DFT results

third transition state in the aqueous cleavage of the Si-C bond of SiF3-CH=CH2 (a cluster model of a low-k film, as made or after a plasma) by HF2⁻, 3 further explicit waters, etchant at 1 mol/L, associative path; at this point: Si-C breaks and H transfer | B3LYP-D4/C-PCM | distance between the central Si and the leaving C: 2.107 Å | abs(ν_imag): 1201 cm^-1
solid Pd(C11H5F6N2)(acac) (C11H5F6N2 has SMILES FC(F)(F)c1cc(C(F)(F)F)c(-c2ccccn2)[n-]1), molecular crystal, sp. gr. P-1, Z(primitive) = 2 | r2SCAN-D4//rev-vdW-DF2 (remark: the same calculation in rev-vdW-DF2 missed its lab check on differences between like compounds; melting and decomposition are ignored; this method overstates metal-organics' vapor pressures, on average over tenfold) | log₁₀[p_vap(25 °C)/Pa]: -7.2 | log₁₀[p_vap(150 °C)/Pa]: 0.2 | log₁₀[p_vap(200 °C)/Pa]: 2.0 | log₁₀[p_vap(250 °C)/Pa]: 3.5 | temperature at which the vapour pressure of the solid reaches 1 Torr: 477 K
ligand redistribution AlH2(CH3)(g) + BH3(g) → AlH3(g) + BH2CH3(g) | collision-limit rate theory on ωB97M-V//ωB97X-D3(BJ) (remark: not checked against measurements; no saddle was found, and the real rate may be far lower; the pair may be trapped as a complex) | base-10 logarithm of an upper bound on the probability of reaction per collision (300 °C, high-pressure limit): -0.1 | base-10 logarithm of an upper bound on the probability of reaction per collision (400 °C, high-pressure limit): -0.1
zinc-blende ZnS (F-43m), H_i defect, C2v-symmetric defect, net charge -1 | PBEsol at r2SCAN's lattice | average distance between the defect H and its 2 neighbouring Zn atoms in a supercell of 64 lattice sites sampled at a single k-point: 1.799 Å
h-BN (P6_3/mmc), Be_B-N_B complex, at the measured lattice, charge 0, spin 1/2, about Cs symmetry, nucleus: N with 1 N at 1.40 Å and 2 B at 1.46 to 1.51 Å, 1.4 Å from the atom with the most spin | PBEsol on HSE06 geometries | a_iso(¹⁴N): -1.51 MHz | nitrogen-14 anisotropic hyperfine parameter (A∥ − a)/2: 4.50 MHz | ¹⁴N NQCC: 5.27 MHz | spin-up minus spin-down electron count in the atom's Voronoi cell: 0.080 electrons
ordered Hf0.5Zr0.5O2 (P2_1), Co_i defect, alloy with ordered site occupancies | r2SCAN with HSE06 band edges (remark: a lower state may be missing; a further charge may be stable) | most positive stable charge: 3 e | lowest thermodynamically stable charge state: -3 e
amorphous In-Ga oxide (In:Ga = 1:2), H atom (neighbours Ga at 1.80 Å (which has 4 O), In at 1.96 Å (5 O), In at 2.10 Å (5 O); nearest O at 2.40 and 2.40 Å) at interstitial H (charge -1; as H on metal; nearest metals Ga at 1.8 Å, In at 2.0 Å, In at 2.1 Å, Ga at 3.0 Å and Ga at 3.6 Å) | HSE06 on r2SCAN geometries (remark: such values missed their lab check, which had only other elements; a learned potential made the glass; usually not the lowest form at this charge; the sign means little, as η is near 1) | ²H C_Q: 0.047 MHz | asymmetry ηQ of the quadrupole coupling tensor: 0.93
bare monoclinic HfO2(-111), one impact of a neutral 5 eV H atom, incident along the normal, on a line that passes 0.80 Å from O 1.2 Å below the top and 1.59 Å from Hf 1.2 Å below the top, slab at 0 K, depths below the host's highest atom, negative above it | r2SCAN molecular dynamics (remark: one trajectory, not a mean) | depth of the impinging particle after 235.2 fs of simulation time: 3.22 Å
Ge(100)-(2×1) with each dimer capped by two Cl, one per atom, plus 6.3 adsorbed O per nm², reaction 1/2 O2(g) → O(surface), 1.28 nm² supercell | rev-vdW-DF2//r2SCAN+rVV10 (remark: r2SCAN+rVV10 missed its lab check on metals; a rebuilt layer, which a real surface needn't reach) | mean differential reaction energy over the range from zero to this coverage: -2.39 eV | mean reaction energy between 3.1 nm⁻² and this coverage: -2.50 eV
surface reaction N2O(ads) → NO(ads) + N(ads) on Mo(110) precovered with 2.3 ethylcyclopentadienyl groups per nm², supercell area of 1.75 nm² | r2SCAN+rVV10//rev-vdW-DF2 (remark: the same calculation in rev-vdW-DF2 missed its lab check on clean surfaces' barriers; the clean surface's cell may differ in width; the clean surface's value is doubtful) | coverage-induced shift of the transition-state energy from its clean-surface value, both relative to the gas phase: -0.26 eV
adsorbed SiHCl2 on tetragonal WSi2(112) (Si termination, 12.9 O/nm² preadsorbed), supercell area of 1.24 nm² | rev-vdW-DF2 (remark: this method missed its lab check on clean surfaces; the surface itself rearranges; may include a further rebuilding of the surface) | reaction energy to form it from the gases HCl, SiH4 and H2: -1.98 eV
amorphous In-Zn oxide (In:Zn = 1:5), O atom (bonded to 1 In and 3 Zn; 3.35 Å from the defect) at an O vacancy holding one H (charge -1; as H on metal; the missing O was bonded to 2 In and 1 Zn; nearest metals In at 1.7 Å, Zn at 1.8 Å, In at 2.6 Å, Zn at 2.8 Å and In at 3.0 Å) | r2SCAN meta-GGA (remark: not checked against measurements; a learned potential made the glass; it may ionize in a larger cell; metals trap two of the electrons, and in HSE06 such forms are almost never as stable as charge +1; without the cell's charged background, about 0.2 eV higher per unit of positive charge; with the core hole its sign may differ) | O 1s binding energy shift without final-state effects, relative to the O average in the defect-free film: 0.30 eV | O 1s BE shift (initial state only, same atom, defective minus pristine): 0.06 eV
amorphous InGaZnO_x (In/Ga/Zn molar ratio 4/1/1), H atom (of a hydroxyl; nearest O at 0.985 and 1.81 Å; its O has In at 2.14 Å (which has 6 O), In at 2.21 Å (5 O)) at interstitial H (charge -1; as a hydroxyl; nearest metals In at 2.6 Å, In at 2.7 Å, In at 2.7 Å, In at 3.0 Å and In at 3.1 Å) | HSE06 on r2SCAN geometries (remark: such values missed their lab check, which had only other elements; a learned potential made the glass; it may ionize in a larger cell; metals trap two of the electrons, and in HSE06 such forms are almost never as stable as charge +1) | ²H C_Q: 0.238 MHz | asymmetry ηQ of the quadrupole coupling tensor: 0.02
mercury-doped InSb (F-43m) with a dopant concentration of 4.5×10²⁰ atoms/cm³ (3.12% of the indium replaced), periodic doping, neutral charge state, lattice vectors held at pristine r2SCAN+rVV10 values, SOC off | HSE06 on r2SCAN geometries (remark: this method missed its lab check) | theoretical shift in band-gap energy when the undoped host is given as many holes, balanced by a uniform negative background charge: -0.012 eV | optical band gap widening (undoped host, same hole concentration, jellium background): 0.392 eV | m*_opt (undoped host + jellium, same hole concentration): 0.369 m0 | bare plasma frequency ωp of the pristine host at equal hole density in a uniform neutralising background: 1.30 eV
amorphous InGaZnO_x (In/Ga/Zn molar ratio 1/3/2), H on metal at an O vacancy holding two H (charge +2) | r2SCAN meta-GGA (remark: such values missed their lab check, which had only other elements; a learned potential made the glass; some sites include a lasting rearrangement of the glass) | avg. absolute ²H QCC (C_Q, 8 sites): 0.066 MHz | lower end of the range of ²H C_Q magnitudes at 8 sites: 0.031 MHz | maximum magnitude of the ²H quadrupolar coupling constant C_Q over 8 sites: 0.104 MHz | variability (1 SD) in the magnitude of the ²H QCC (C_Q) across 8 sites: 0.024 MHz
the reaction Co(CH2CHCH2)(CO)3* → Co(CH2CHCH)(CO)3* + H* on Co/Si-terminated CoSi(100) precovered with 15.4 H per nm², 1.56 nm² cell | rev-vdW-DF2 (remark: this method missed its lab check on clean surfaces' barriers) | apparent activation barrier, referenced to the gas-phase reactant: -0.06 eV | coverage-induced shift of the transition-state energy from its clean-surface value, both relative to the gas phase: 1.40 eV
H interstitial in an amorphous In-Ti mixed oxide (In:Ti = 5:1 by moles of metal), charge -1, H coordinated by 2 In (1.75 Å, 2.14 Å), nearest-neighbour O of H at 2.20 Å | r2SCAN meta-GGA (remark: a learned potential made the glass; this method's wavenumbers just missed their lab check) | highest harmonic vibrational frequency of H: 1702 cm^-1 | net Bader charge of H: -0.42 e
surface I-transfer reaction Al(N(CH3)2)3* + ZrI4* → Al(N(CH3)2)3I* + ZrI3* on ZrAl3(110) (D023 structure, Al-terminated) | RPBE//rev-vdW-DF2 (remark: this method puts whole depositions too far uphill) | ΔE_rxn (species adsorbed separately): 0.44 eV
amorphous In-Ga oxide (In:Ga = 3:1), O atom (of a hydroxyl; neighbours In at 2.23 Å (which has 6 O), In at 2.24 Å (5 O), In at 2.35 Å (6 O); H at 1.027 Å; 1.03 Å from the defect) at interstitial H (charge -1; as a hydroxyl; nearest metals In at 2.3 Å, In at 2.4 Å, In at 2.7 Å, In at 2.9 Å and In at 2.9 Å) | LAK ΔSCF on r2SCAN geometries (remark: a learned potential made the glass; metals trap two of the electrons, and in HSE06 such forms are almost never as stable as charge +1; without the cell's charged background, about 0.2 eV higher per unit of positive charge) | O 1s BE shift vs. mean O BE of the defect-free film: 0.73 eV
aqueous cleavage of the Si-H bond of Si(OH)-H on an edge of a ten-atom cage cut from silicon and capped with H, as on a (100) face (a cluster model of silicon) by water (helped by NH3), 3 additional explicit waters, etchant concentration 1 mol/L, associative mechanism, alternative to the lowest-energy path located | LC-ωPBE-D3(BJ)/SMD//B3LYP-D4 (remark: this method missed its lab check) | effective activation Gibbs energy at 25 °C (maximum rise above the lowest preceding minimum, reactants included): 76.4 kJ/mol
sapphire (Al2O3), P_O defect, charge +1, C1 symmetry, atom: the defect's P, with 1 O and 3 Al as neighbours | r2SCAN meta-GGA | Einstein wavenumber ν̃_E in the stiffest direction with the remaining atoms held fixed: 600 cm^-1 | single-atom vibrational frequency along the axis of intermediate stiffness with all other atoms frozen: 492 cm^-1 | lowest vibrational wavenumber from the single-atom partial Hessian (all other atoms frozen): 351 cm^-1
(0001) face of beta-Si3N4 carrying 6.0 NH2 sites and 6.0 NH sites per nm², band of the symmetric Si-Cl stretch of Cl bonded to Si (mixed with the skeletal bend at SiH bonded to two Cl and N; one mode per cell) at the reacting site after the step N-H* + SiHCl3 → N-SiHCl2* + HCl, 1.5 nm² surface cell | DFT (PBEsol) (remark: such values missed their lab check in r2SCAN+rVV10; the product may have lower forms; less sure, as it couples to atoms that were held) | harmonic normal-mode frequency: 492 cm^-1
near-interfacial O_i defect in an a-Al2O3/a-InGaZnO4 stack, 0.9 Å inside a-Al2O3 from interface 2, coordinated by 2 O (q = +2) or 3 Al (q = -2) | HSE06 hybrid DFT (remark: one site in one model; the glass itself may hold the carrier; its depth differs with its charge; this method missed its lab check) | +2/+1 CTL referenced to the VBM of amorphous InGaZnO4: 0.21 eV | (+2/+1) charge transition level below the CBM of amorphous InGaZnO4: 2.42 eV | +2/+1 CTL referenced to the VBM of amorphous Al2O3: 0.04 eV | (+2/+1) charge transition level below the CBM of amorphous Al2O3: 5.39 eV
the reaction (CH3)3CNH2* → CH3C(CH2)(CH3)NH2* + H* on Ir(111) precovered with 1.9 hfac per nm², 1.61 nm² cell, hfac: hexafluoroacetylacetonate | harmonic transition-state theory on r2SCAN+rVV10//rev-vdW-DF2 (remark: the same calculation in rev-vdW-DF2 missed its lab check on clean surfaces' barriers; may be too fast, as any rise to the separated fragments isn't counted) | log10 k_fwd (s⁻¹) at 200 °C: 7.9 | log10 k_fwd (s⁻¹) at 300 °C: 8.7 | log10 k_fwd (s⁻¹) at 400 °C: 9.3
SrTiO3 (perovskite, 8 f.u. cell, 4 Ba in place of Sr), one quasi-random cell, (110) film at 0% biaxial strain, space group Cc, pseudocubic axes a ≤ b | DFT (PBEsol) (remark: not checked against measurements; for one orientation of the dopants) | length of lattice vector a: 3.942 Å | b: 3.942 Å | lattice parameter c: 3.941 Å | formula unit volume Vfu: 61.24 Å^3 | mean octahedron–anion–octahedron bond angle: 173.8 degrees | largest departure of a unit-cell angle from 90°: 0.1 degrees
the reaction AlCl3* + CuCl* → AlCl4* + Cu* on Al/Cu-terminated θ-CuAl2(101) | RPBE//rev-vdW-DF2 | transition-state energy relative to the separately adsorbed reactants: 0.71 eV
hexagonal La2O3, Ni_La defect, total magnetization (μB): 1 for q = -2, 0 for q = -3 | HISS (remark: it has rearranged away from the named sites; a lower electronic state was found; the carrier changes its orbital on the way; such barriers missed their lab check, and real ones can be far lower) | height of the crossing point above the initial-state minimum in the configuration coordinate diagram, electron capture at q = -2: 0.20 eV | Marcus barrier height for electron trapping at the defect with charge -2: 0.14 eV
isolated neutral Ta–Pb atom pair, state: lowest found, ratio: interaction energy / unscreened nuclear repulsion energy | scalar-relativistic r2SCAN (remark: not checked against measurements; lacks spin-orbit coupling, which matters here) | screening function at r = 1.2 Å: 0.00200 | screening function at r = 1.3 Å: 0.00143 | screening function at r = 1.4 Å: 0.00102 | screening function at r = 1.5 Å: 0.000722 | screening function at r = 1.6 Å: 0.000506 | screening function at r = 1.8 Å: 0.000227
[Ag(C2H4NO2)2]⁻(aq), distorted T-shaped, singlet, ligand bound by 2 amine N and 1 carboxyl O; ligand, in any protonation state: glycinate | ωB97M-V/SMD//B3LYP-D4 with no outer waters | HOMO level: -8.938 eV | lowest unoccupied MO energy (orbital may be spatially diffuse): 0.898 eV | implicit solvation energy: -411.0 kJ/mol | dipole moment relative to the centre of mass: 24.76 D
the reaction CHCHCH* → C2H2* + CH* on Rh(100) | optB88-vdW//rev-vdW-DF2 (remark: not checked against measurements) | ΔE_rxn (species adsorbed separately): -0.60 eV
monoclinic ZrO2 (P2_1/c), Hf_Zr-Si_Zr complex, charge -1, spin 1/2, about C1 symmetry, nucleus: O with 1 Si at 1.67 Å and 2 Zr at 2.12 to 2.20 Å, 1.67 Å from the atom with the most spin | HSE06 hybrid DFT | isotropic part of the ¹⁷O hyperfine tensor: -50.9 MHz | electron–nuclear dipolar coupling constant T for ¹⁷O (A∥ = A_iso + 2T): -9.49 MHz | ¹⁷O quadrupolar coupling constant CQ: -2.88 MHz | asymmetry of the EFG tensor: 0.57 | spin-up minus spin-down electron count in the atom's Voronoi cell: 0.057 electrons | spin-up minus spin-down s occupation in the atom's PAW sphere: 0.006 electrons
sphalerite-structure Al0.75Sc0.25N:(Mg,Zr) with 2.08 at.% Mg and 2.08 at.% Zr relative to all cations, fully relaxed, single Al34Sc12ZrMgN48 SQS | r2SCAN meta-GGA (remark: not checked against measurements) | energy difference from the wurtzite phase, E − E_wurtzite: 110.3 meV per formula unit